DFT results

BiNbLi₂O₆ in #146, +4.5% biaxial strain in the (0001) plane by DFT-PBEsol (remark: doubtful) -> mh* (harmonic average over directions) 3.108 m_0
Li₂N₂S₃O₃ in #5 by DFT-r2SCAN -> conduction-band effective mass 1.99 m_0
LiNbO3-type zinc metagermanate in #161 by DFT-r2SCAN -> formation energy -1.7 eV atom⁻¹
ZnMgO₂ in #160 by DFT-PBEsol -> formation energy -2.1 eV atom⁻¹
Al₆Ni₂NbTi₃ in #10 by SCAN -> computed energy band gap 0.0 eV
SnSi₄C₅ in #44 by DFT-PBEsol -> unit-cell parameter a 3.166 Å, lattice parameter b 15.91 Å, c lattice constant 4.487 Å, crystallographic density Dx 4.278 g/cm³, nearest-neighbor distance averaged over all atoms 1.905 Å, minimum first-shell distance around Sn 2.108 Å
BiNi₄B₃O₁₀ in #8 by DFT-r2SCAN -> maximum site-projected spin moment 1.700 Bohr magnetons
W3S5Te, sheet, +1.5% biaxial strain in its plane by DFT-PBEsol -> energy difference ΔE with respect to the unstrained lattice 6.452 meV atom⁻¹, average in-plane stress (tensile positive) 2.402 N/m
WC-type niobium mononitride in #187, -1% uniaxial strain along [0001] by MACE-MPA-0 (machine-learned potential) (remark: without LO-TO splitting) -> highest-frequency Γ mode without LO–TO splitting 552 cm-1
gamma-InSe in R3m by DFT (LDA) -> shear modulus (VRH average) 17.89 GPa, VRH-averaged elastic modulus E 46.25 GPa, C11 70.66 GPa, C12 26.14 GPa, C13 22.65 GPa
Pb₃La₅ in #193, +1.2% biaxial strain in the (0001) plane by PET-MAD-S 1.6 (machine-learned potential) -> energy difference ΔE with respect to the unstrained lattice 1.995 meV atom⁻¹, average in-plane stress (tensile positive) 0.733 GPa
SnAgNi₂ in #225, on the lattice of Ni2PdSn by DFT-r2SCAN -> D(EF) 0.497 states/eV per atom, mean magnitude of the group velocity on the Fermi surface 6.979 10⁵ m/s